DFT results

When a C–Mg defect pair ($\mathrm{C_{O}}$–$\mathrm{Mg_{Hf}}$) in monoclinic HfO$_{2}$ (P2$_{1}$/c) (global-minimum configuration found for each charge state) is calculated with DD-r2SCAN (remark: the supercell may bias an open shell's anisotropy; not checked against measurements), the biaxial strain coefficient of the formation energy, (001) plane, tensile strain positive, charge state q = 0 is -18 meV/% and the slope of defect formation energy vs. axial tensile strain, uniaxial stress in the [100] direction, q = 0 is -82 meV/%.
We ran DD-r2SCAN on Ga-site W in monoclinic Ga$_{2}$O$_{3}$ (global-minimum configuration found for each charge state) (remark: the supercell may bias an open shell's anisotropy; not checked against measurements) and found that its sensitivity of the defect formation energy to biaxial tensile strain in the (001) plane, charge state +2, electron chemical potential at the VBM is -67 meV/% and its strain sensitivity of the charged-state formation energy at the VBM, q = +2, uniaxial tensile stress along [100], signed per unit tensile strain is 20 meV/%.
We ran HSEsol on Ga on Si's site in α-quartz SiO2 (P3221) (in its lowest form at each charge) (remark: the supercell may bias an open shell's anisotropy; not checked against measurements) and found that its biaxial strain coefficient of the formation energy, (001) plane, tensile strain positive, charge state q = 0 is -43 meV/%, its strain sensitivity of the defect formation energy under [100] uniaxial tensile stress, signed minimum over orientations (q = 0) is -28 meV/% and its highest slope of formation energy vs. tensile strain among defect orientations, uniaxial stress along [100], charge 0 is -3 meV/%.